Simulation summary

| compound | symmetry | system | theory | remark | result |
|---|---|---|---|---|---|
| orthorhombic CaZn2 | Imma | r2SCAN structure, axes a < b < c | PBEsol | - | ballistic conductance per area (across the (001) plane) 0.512 ×10¹⁵ S/m²; ballistic conductance per area (across the (100) plane) 0.545 ×10¹⁵ S/m²; ballistic conductance per area (across the (010) plane) 0.494 ×10¹⁵ S/m²; ballistic conductance per area (across the (110) plane) 0.526 ×10¹⁵ S/m²; ballistic conductance per area (across the (101) plane) 0.534 ×10¹⁵ S/m²; ballistic conductance per area (across the (011) plane) 0.502 ×10¹⁵ S/m² |
| orthorhombic RuSiY | Pnma | r2SCAN structure, axes b < a < c | r2SCAN | - | ballistic conductance per area (across the (111) plane) 0.496 ×10¹⁵ S/m² |
| CrB-type BV | - | r2SCAN structure, axes c < a < b | HSE06 | - | ballistic conductance per area (across the (111) plane) 0.507 ×10¹⁵ S/m² |
| orthorhombic FePTa | Pnma | r2SCAN structure, axes b < a < c | PBEsol | - | ballistic conductance per area (across the (111) plane) 0.206 ×10¹⁵ S/m² |
| orthorhombic Al4Ba3Pt4 | Cmcm | r2SCAN structure, axes b < a < c | HSE06 | - | ballistic conductance per area (across the (001) plane) 0.279 ×10¹⁵ S/m²; ballistic conductance per area (across the (100) plane) 0.259 ×10¹⁵ S/m²; ballistic conductance per area (across the (010) plane) 0.214 ×10¹⁵ S/m²; ballistic conductance per area (across the (110) plane) 0.241 ×10¹⁵ S/m²; ballistic conductance per area (across the (101) plane) 0.276 ×10¹⁵ S/m²; ballistic conductance per area (across the (011) plane) 0.251 ×10¹⁵ S/m² |
| cubic W | Im-3m | - | HSE06 | not checked against measurements | ballistic conductance per area (across the (001) plane) 0.796 ×10¹⁵ S/m²; ballistic conductance per area (across the (110) plane) 0.713 ×10¹⁵ S/m²; ballistic conductance per area (across the (111) plane) 0.751 ×10¹⁵ S/m²; ballistic conductance per area (mean over all planes) 0.753 ×10¹⁵ S/m² |
| orthorhombic CuGe2La | Cmcm | r2SCAN structure, axes c < a < b | HSE06 | - | ballistic conductance per area (across the (111) plane) 0.303 ×10¹⁵ S/m² |
| Ti2Rh | I4/mmm | - | TASK | not checked against measurements | ballistic conductance per area (across the (001) plane) 0.403 ×10¹⁵ S/m²; ballistic conductance per area (across the (100) plane) 0.588 ×10¹⁵ S/m²; ballistic conductance per area (across the (110) plane) 0.512 ×10¹⁵ S/m²; ballistic conductance per area (across the (101) plane) 0.568 ×10¹⁵ S/m²; ballistic conductance per area (across the (111) plane) 0.514 ×10¹⁵ S/m²; ballistic conductance per area (mean over all planes) 0.504 ×10¹⁵ S/m² |
| orthorhombic La3Pd4Zn4 | Immm | r2SCAN structure, axes a < b < c | HSE06 | - | ballistic conductance per area (across the (111) plane) 0.476 ×10¹⁵ S/m² |
| orthorhombic B4ReY | Pbam | r2SCAN structure, axes c < a < b | PBEsol | - | ballistic conductance per area (across the (001) plane) 0.308 ×10¹⁵ S/m²; ballistic conductance per area (across the (100) plane) 0.341 ×10¹⁵ S/m²; ballistic conductance per area (across the (010) plane) 0.235 ×10¹⁵ S/m²; ballistic conductance per area (across the (110) plane) 0.327 ×10¹⁵ S/m²; ballistic conductance per area (across the (101) plane) 0.334 ×10¹⁵ S/m²; ballistic conductance per area (across the (011) plane) 0.302 ×10¹⁵ S/m² |
| NbRh3 | P63/mmc | - | PBEsol | not checked against measurements | ballistic conductance per area (across the (0001) plane) 0.820 ×10¹⁵ S/m²; ballistic conductance per area (across the (10-10) plane) 0.743 ×10¹⁵ S/m²; ballistic conductance per area (across the (11-20) plane) 0.738 ×10¹⁵ S/m²; ballistic conductance per area (across the (10-11) plane) 0.869 ×10¹⁵ S/m²; ballistic conductance per area (mean over all planes) 0.819 ×10¹⁵ S/m² |
| orthorhombic Ga2LuNi | Cmcm | r2SCAN structure, axes a < c < b | PBEsol | - | ballistic conductance per area (across the (111) plane) 0.511 ×10¹⁵ S/m² |